Computed values

According to r2SCAN, interstitial C next to interstitial H in C [Fd-3m] (charge +1, Cs symmetry, local vibrational mode: the 2nd highest of 6 found about its light atoms) has an isotope shift of the harmonic wavenumber (D in place of the defect's H) of -24.3 cm-1, a harmonic H/D wavenumber ratio (D in place of the defect's H) of 1.013, an isotope shift of the harmonic wavenumber (¹³C in place of ¹²C at the defect's C) of -11.7 cm-1 and an isotope shift of the harmonic wavenumber (¹³C in place of ¹²C at a C 1.30 Å from the defect's C) of -18.6 cm-1.
According to r2SCAN ΔSCF on r2SCAN+rVV10 geometries, an F atom (bonded to Si; one of 2 alike) of intact adsorbed SiF4 on hydroxylated m-HfO2(-111) with terminal and bridging OH coverages of 2.3 and 2.3 nm⁻² (θ = 0.76 nm⁻²) (remark: its lab check passed, but had no case like this) has a core-level F 1s binding energy (from the vacuum level of the adsorbate-free surface, calibrated to one measured line) of 690.53 eV.
At the r2SCAN-D4//ωB97X-D3(BJ) level, gaseous GeOI2 (name: diiodooxogermanium) (remark: not checked against measurements; probably a little low, as the bonds to iodine come out too short) shows a vertical electron affinity of 1.57 eV and an anion vertical detachment energy of 3.48 eV.
According to ωB97X-D3(BJ), gaseous SiMe(OMe)3 (name: trimethoxy(methyl)silane) has a Si-C distance (center to ligand) of 1.850 Å, a shortest Si-O distance (center to ligand) of 1.635 Å, a longest Si-O distance (center to ligand) of 1.646 Å, a smallest C-Si-O angle of 107 degrees, a largest C-Si-O angle of 113 degrees and a smallest O-Si-O angle of 105 degrees.
According to ωB97M-V/SMD//B3LYP-D4, the intermediate in the aqueous cleavage of the Si-N bond of Si(NHSiH3)3-NH2 (a cluster model of silicon nitride) by water (helped by HF) (3 further explicit waters, etchant at 1 mol/L, associative path; at this point: adduct) has a Si-N Wiberg bond order (bond to the leaving group) of 0.38, an intrinsic atomic orbital charge on the central Si of 1.71 e, an intrinsic atomic orbital charge on the leaving N of -0.77 e and a Si-O Wiberg bond order (new bond) of 0.54.
According to B2GP-PLYP-D3(BJ)//ωB97X-D3(BJ), the gas-phase dissociative ionization e⁻ + InMe(OMe) → InMe⁺ + OCH3 + 2 e⁻ (remark: not checked against measurements) has a thermochemical threshold energy at 0 K of 9.17 eV.
At the transition-state theory on optB88-vdW//r2SCAN+rVV10 level, the reaction O-[C3H9Si]* + Ru(acac)3 → O-Ru(acac)2* + [C3H9Si]acac (Ru(acac)3 = tris(acetylacetonato)ruthenium) at a full inhibitor layer of (dimethylamino)trimethylsilane (bound by SiMe3(NMe2) + H* → SiC3H9* + C2H7N; 2.8 per nm²) on a-SiO2 with a surface OH coverage of 4.1 per nm² (surface cell area 1.45 nm², p = 10 Pa) (remark: not checked against measurements; crowded by its periodic images; from a constrained structure, not a true saddle; one patch of a glass that a learned potential made; the slab has a lower form; with estimated vibrations) shows a log10 of the rate constant of the reaction from the adsorbed state in s⁻¹ (250 °C) of -29.6.
At the optB88-vdW//rev-vdW-DF2 level, splitting of chemisorbed Al(C2H5)2Cl into adsorbed Al(C2H5)2 and a chlorine adatom on Al-terminated Al3Ti(110) (remark: the same calculation in rev-vdW-DF2 missed its lab check; only an estimate, as no saddle converged) shows an activation barrier from the adsorbed reactant of 0.04 eV and an energy of the transition state relative to the gas-phase reactant of -1.25 eV.
According to PBEsol, orthorhombic (oIII, Pca2_1) Hf0.5Zr0.5O2 with 3.12% of its oxygen sites left vacant without charge compensation ((001) film with εxx = εyy = +2% in the film plane, one quasirandom Hf16Zr16O62 supercell, monodomain, index 1 for the long axis, index 3 for the polarization direction relative to fluorite) (remark: not checked against measurements) has a piezoelectric constant e33 of -2.36 C/m², a piezoelectric constant e31 of -2.39 C/m², a piezoelectric constant e32 of -1.81 C/m², a piezoelectric constant e15 of -0.48 C/m² and a piezoelectric constant e24 of 0.55 C/m².
At the r2SCAN level, polar orthorhombic (Pca21) ZrO2 with Sc on 6.25% of the cation sites and compensating vacancies on 1.56% of the O sites ((001) film, +2% epitaxial strain, one Zr30Sc2O63 SQS supercell) (remark: not checked against measurements) shows a mean static permittivity (at fixed strain) of 28.2, a static permittivity normal to the film (at fixed strain) of 30.1, a mean optical permittivity of 4.96, a static permittivity along the long axis a (at fixed strain) of 22.5, a static permittivity along b (at fixed strain) of 32.0 and a static permittivity along the polar axis c (at fixed strain) of 30.1.
At the ωB97M-V/C-PCM//B3LYP-D4 level, Ge-Sn bond breaking by F⁻(aq) in GeSn modeled as a GeF3-SnH3 cluster (associative attack at 1 molar etchant, with 3 more water molecules included explicitly) (remark: this method missed its lab check; no saddle was found, so a constrained structure stands in for it; in ωB97M-V/SMD it lies below a neighboring minimum, so is no barrier from that side) shows a Gibbs energy of the first transition state relative to the separated reactants (Ge-F forms, 25 °C) of 29.2 kJ/mol.
According to LAK on r2SCAN geometries, an O atom (bonded to 2 In and 1 Ga; 3.03 Å from the defect) at interstitial H (charge -1; as a hydroxyl; nearest metals Zn at 2.4 Å, Ga at 2.6 Å, In at 2.6 Å, In at 2.7 Å and Ga at 2.9 Å) in low-density a-InGaZnO4 model with ρ = 5.24 g·cm⁻³ (remark: such values missed their lab check; a learned potential made the glass; metals trap two of the electrons, and in HSE06 such forms are almost never as stable as charge +1) has a quadrupole coupling C_Q of ¹⁷O of 3.96 MHz.
According to rev-vdW-DF2//r2SCAN+rVV10, a full inhibitor layer of pinacolborane (bound by HBpin + H* → BC6H12O2* + H2) on a-Al2O3 with a surface OH coverage of 7.2 per nm² (A = 1.11 nm², θ = 2.7 molecules nm⁻²) (remark: r2SCAN+rVV10 missed its lab check on layers' densities and losses; one patch of a glass that a learned potential made; the slab has a lower form) has a mean reaction energy per molecule of -1.56 eV and a reaction energy of putting back the most weakly held molecule of -1.38 eV.
According to PBEsol on r2SCAN geometries, vacancy-mediated Ag diffusion in cubic NiAl (nickel monoaluminide) [Pm-3m, cubic] (Al-site substitutional–vacancy pair, vacancy also on the Al site) (remark: not checked against measurements) has a solute-vacancy binding energy (positive if they attract) of 0.24 eV.
According to RPBE ΔSCF on r2SCAN+rVV10 geometries, a surface Ru atom (bonded to 9 Ru, and to N of the adsorbate; 0.2 Å above the adsorbate-free surface's top heavy atom; one of 3 alike) beside intact adsorbed HfCp(NMe2)3 on bare Ru(0001) (coverage 0.99 per nm²) (remark: its lab check passed, but had no case like this) has a core-level Ru 3d5/2 binding energy (from the Fermi level, calibrated to one measured line) of 279.81 eV and a core-level Ru 3d5/2 binding-energy shift (relative to the substrate's own line) of -0.19 eV.
At the r2SCAN+rVV10 on rev-vdW-DF2 geometries level, one Ca atom on suspended single-layer 1H-NbS2 with two vertically aligned S vacancies, one per face (remark: this method missed its lab check; noisy, as this method makes the sheet falsely magnetic) shows an energy relative to the free atom (at the transition state for passing through) of -2.17 eV and an energy relative to an adatom on the pristine sheet (at the transition state for passing through) of 3.16 eV.
According to r2SCAN+rVV10, monoclinic (P21/c) ZrO2 with Sc on 3.12% of the cation sites and F on 1.56% of the anion sites (stress-free, one quasi-random Zr31ScO63F cell) (remark: not checked against measurements) has a shortest edge of the pseudocubic cell of 5.133 Å, a middle edge of the pseudocubic cell of 5.223 Å and a longest edge of the pseudocubic cell of 5.298 Å.
According to r2SCAN+rVV10, the reaction Si-CH3 + HF → Si-F + CH4 of one molecule with one Si-CH3 bond in amorphous organosilicate dielectric (SiCOH) containing one -CH3 group per silicon atom (simulated as Si22C22O33H66) (TS geometry, one site chosen for a low TS energy (before reaction: bond length 1.86 Å, Si under attack bound to 2 O and 2 C, departing C bound to 3 H and 1 Si at 110°, 111° and 112° from the bond)) (remark: the glass is a bond-switching model) has a Bader charge of the attacked Si of 3.07 e, a Bader charge of the leaving C of -0.67 e, a Bader charge of the molecule's F of -0.79 e and a Bader charge of the transferred H of 0.43 e.
At the scalar-relativistic r2SCAN level, an isolated pair of neutral Co and Cs atoms (lowest electronic state found, spin-unrestricted) (remark: spin-contaminated, so the true ground state's may differ) shows a net number of unpaired spins (0.4 Å apart) of 0.00 and a net number of unpaired spins (0.5 Å apart) of 0.00.
At the scalar-relativistic PBE0 level, the isolated neutral C–Mg diatomic system (lowest state found, impact parameter b = 0, vs. Ecm) (remark: not checked against measurements) shows a distance of closest approach (at 1000 eV) of 0.2703 Å and a distance of closest approach (at 3000 eV) of 0.1469 Å.
According to LDA, polar orthorhombic (Pca21) Hf0.5Zr0.5O2 with Er on 18.8% of the cation sites and compensating vacancies on 4.69% of the O sites (zero stress, single Hf13Zr13Er6O61 SQS, single domain, axis 1 ∥ long axis, axis 3 ∥ P (fluorite reference)) (remark: not checked against measurements; the polar phase is strongly distorted; a more distorted form of the stress-free polar phase is lower) has an elastic constant C11 of 305 GPa, an elastic constant C22 of 397 GPa, an elastic constant C33 of 376 GPa, an elastic constant C23 of 136 GPa, an elastic constant C13 of 103 GPa and an elastic constant C12 of 141 GPa.
At the ωB97M-V//ωB97X-D3(BJ) level, dissociative electron capture by TiS to give Ti + S⁻ in the gas phase (remark: not checked against measurements; a ground state's spin is unsure) shows a thermochemical threshold energy at 0 K of 2.25 eV.
According to TASK on r2SCAN geometries, In2O3 (space group Ia-3) with 6.25% of the In atoms replaced by Sc (1.9×10²¹ cm⁻³) (periodic supercell, dopant charge state q = 0, site next to 6 O, undoped r2SCAN cell parameters, site point group 2, SOC not included) (remark: not checked against measurements; another form is close in energy, and other methods may prefer it) has a number of free carriers per dopant in the host's bands of 0.00.
According to PBEsol on HSE06 geometries, a complex of an Al-for-Ti substitution and a vacant O site in rutile (titanium(IV) oxide) (charge 0, spin 1/2, about C1 symmetry, nucleus: Ti with 6 O at 1.99 to 2.08 Å, with the most spin) (remark: not checked against measurements) has a quadrupole coupling eQVzz/h of ⁴⁷Ti of 13.9 MHz.